| crystal | space group | case | theory | remark | γ_surf [J m-2] |
|---|---|---|---|---|---|
| C14 Laves phase Cu3Mg2Si(10-10) slab | - | 12.9 Å thin film | AM05 | doubtful: it includes the strain energy of another functional's geometry | 1.62 |
| Au3InO2(0001) slab | R-3m | 10.1 Å thin film | SevenNet-l3i5 (machine-learned potential) | - | 0.14 |
| Ge2Si4W3(001) slab | C2/m | 13.7 Å thin film | PBEsol | doubtful: it includes the strain energy of another functional's geometry | 2.19 |
| Hg2SSe | P3m1 | (11-20) surface, 8.5 Å film | SevenNet-l3i5 (machine-learned potential) | - | 0.08 |
| WC-type NbN | P-6m2 | (11-20) surface, 4.4 Å film | r2SCAN | - | 3.22 |
| Cu2Pt(11-20) slab | P-3m1 | 4.0 Å thin film | MACE-MPA-0 (machine-learned potential) | - | 1.70 |
| AlInO3(11-20) slab | R3m | 4.9 Å thin film | WC | doubtful: it includes the strain energy of another functional's geometry | 1.62 |
| Au2NiPd(110) slab | P4/mmm | 4.1 Å thin film | PBE | - | 1.25 |
| Ag2CuSn | P21/m | (010) surface, 6.8 Å film | PBEsol | - | 0.88 |
| NbSi4Ti(110) slab | F222 | 6.2 Å thin film | SevenNet-l3i5 (machine-learned potential) | - | 2.30 |
| HfTiC2 | R-3m | (10-10) surface, 4.6 Å film | PBE | - | 4.00 |
| AlPdScZn(110) slab | F-43m | 9.0 Å thin film | LDA | doubtful: it includes the strain energy of another functional's geometry | 1.78 |
| SnTe2 | Pa-3 | (001) surface, 3.7 Å film | r2SCAN | doubtful: it includes the strain energy of another functional's geometry | 0.30 |
| NbO4Y(001) slab | P2/c | 13.1 Å thin film | PBEsol | - | 1.03 |
| Ge2STe(010) slab | Cm | 8.1 Å thin film | SevenNet-0 (machine-learned potential) | - | 0.18 |
| AlAsBSb(11-20) slab | R3m | 3.9 Å thin film | PBE+rVV10L | doubtful: it includes the strain energy of another functional's geometry | 0.72 |